| Crystal | Space group | System | Method | Remark | Result |
|---|---|---|---|---|---|
| wolframite-type MgMoO4 | - | vanadium replacing Mg | the study of a defect in HSE06 (with r2SCAN's lattice and size correction) | - | depth of the defect donor level from the conduction band edge (HSE06 hybrid functional) 0.70 eV; defect acceptor charge transition level (CTL) relative to EV from the HSE06 hybrid functional 3.79 eV; distance of the deepest charge transition level from the closer band edge, calculated with HSE06 2.01 eV |
| Ge1 Mg2 N4 Sn1 | Pmn21 | F in an interstitial position | the study of a defect in HSE06 (with r2SCAN's lattice and size correction) | - | depth of the defect donor level from the conduction band edge (HSE06 hybrid functional) 1.92 eV; defect acceptor charge transition level (CTL) relative to EV from the HSE06 hybrid functional 0.83 eV; distance of the deepest charge transition level from the closer band edge, calculated with HSE06 0.83 eV |
| Ca1 O6 Te1 Ti1 | P312 | Na replacing Ca | the study of a defect in HSE06 (with r2SCAN's lattice and size correction) | - | depth of the defect donor level from the conduction band edge (HSE06 hybrid functional) 3.71 eV; defect acceptor charge transition level (CTL) relative to EV from the HSE06 hybrid functional 0.82 eV; distance of the deepest charge transition level from the closer band edge, calculated with HSE06 0.82 eV |
| scheelite SrWO4 | I41/a | Bi on Sr's site | the study of a defect in HSE06 (in r2SCAN's lattice) | - | depth of the defect donor level from the conduction band edge (HSE06 hybrid functional) 1.19 eV; defect acceptor charge transition level (CTL) relative to EV from the HSE06 hybrid functional 5.36 eV; distance of the deepest charge transition level from the closer band edge, calculated with HSE06 1.19 eV |
| Zn4TeSe3 | R3m | Br on Se's site | a hydrogen-like model (on r2SCAN+rVV10's band mass) | a hydrogen-like estimate | depth of the defect donor level from the conduction band edge (HSE06 hybrid functional) 0.02 eV; distance of the deepest charge transition level from the closer band edge, calculated with HSE06 0.02 eV |
| ilmenite-type MgTiO3 | - | Bi replacing Ti | the study of a defect in HSE06 (with r2SCAN's lattice and size correction) | - | depth of the defect donor level from the conduction band edge (HSE06 hybrid functional) 2.41 eV; defect acceptor charge transition level (CTL) relative to EV from the HSE06 hybrid functional 2.99 eV; distance of the deepest charge transition level from the closer band edge, calculated with HSE06 2.41 eV |
| chalcopyrite ZnGeSb2 | I-42d | Ga replacing Zn | a hydrogen-like model (on r2SCAN's band mass) | a hydrogen-like estimate | depth of the defect donor level from the conduction band edge (HSE06 hybrid functional) 0.00 eV; distance of the deepest charge transition level from the closer band edge, calculated with HSE06 0.00 eV |
| orthorhombic inverse perovskite Ca3GeO | Pnma | As replacing Ge | a hydrogen-like model (on r2SCAN's band mass) | a hydrogen-like estimate | depth of the defect donor level from the conduction band edge (HSE06 hybrid functional) 0.00 eV; distance of the deepest charge transition level from the closer band edge, calculated with HSE06 0.00 eV |
| As3 Cd2 P1 Si2 | C2 | Ni in an interstitial position | the study of a defect in HSE06 (with r2SCAN's lattice and size correction) | - | depth of the defect donor level from the conduction band edge (HSE06 hybrid functional) 1.20 eV; distance of the deepest charge transition level from the closer band edge, calculated with HSE06 0.53 eV |
| Zn2GeSiN4 | P21 | W on Ge's site | the study of a defect in HSE06 (with r2SCAN's lattice and size correction) | - | depth of the defect donor level from the conduction band edge (HSE06 hybrid functional) 0.85 eV; distance of the deepest charge transition level from the closer band edge, calculated with HSE06 1.91 eV |
| Ag3 S4 Sb1 | Pmn21 | O in an interstitial position | the study of a defect in HSE06 (with r2SCAN's lattice and size correction) | - | depth of the defect donor level from the conduction band edge (HSE06 hybrid functional) 1.08 eV; distance of the deepest charge transition level from the closer band edge, calculated with HSE06 0.28 eV |
| ordered Ga0.5Al0.5Sb | P-4m2 | Cl in an interstitial position | the study of a defect in HSE06 (with r2SCAN+rVV10's lattice and size correction) | - | depth of the defect donor level from the conduction band edge (HSE06 hybrid functional) 0.62 eV; defect acceptor charge transition level (CTL) relative to EV from the HSE06 hybrid functional 0.48 eV; distance of the deepest charge transition level from the closer band edge, calculated with HSE06 0.48 eV |
| Mg6 S1 Se5 | C2/m | vanadium replacing Mg | the study of a defect in HSE06 (with r2SCAN's lattice and size correction) | - | depth of the defect donor level from the conduction band edge (HSE06 hybrid functional) 1.91 eV; distance of the deepest charge transition level from the closer band edge, calculated with HSE06 0.87 eV |
| X2-Y2SiO5 | C2/c | Bi replacing Si | the study of a defect in HSE06 (with r2SCAN's lattice and size correction) | - | depth of the defect donor level from the conduction band edge (HSE06 hybrid functional) 4.18 eV; defect acceptor charge transition level (CTL) relative to EV from the HSE06 hybrid functional 2.79 eV; distance of the deepest charge transition level from the closer band edge, calculated with HSE06 2.79 eV |
| Bi1 S6 Y3 | P21/m | Ti replacing Y | the study of a defect in HSE06 (with r2SCAN's lattice and size correction) | - | depth of the defect donor level from the conduction band edge (HSE06 hybrid functional) 1.14 eV; defect acceptor charge transition level (CTL) relative to EV from the HSE06 hybrid functional 2.19 eV; distance of the deepest charge transition level from the closer band edge, calculated with HSE06 1.14 eV |
| In1 Sb1 Se3 | Pnma | vanadium replacing In | the study of a defect in HSE06 (with r2SCAN's lattice and size correction) | - | depth of the defect donor level from the conduction band edge (HSE06 hybrid functional) 1.62 eV; defect acceptor charge transition level (CTL) relative to EV from the HSE06 hybrid functional 1.18 eV; distance of the deepest charge transition level from the closer band edge, calculated with HSE06 0.55 eV |
| Se2 W1 | P63/mmc | I replacing Se | the study of a defect in HSE06 (in r2SCAN+rVV10's lattice) | - | depth of the defect donor level from the conduction band edge (HSE06 hybrid functional) 0.22 eV; distance of the deepest charge transition level from the closer band edge, calculated with HSE06 0.22 eV |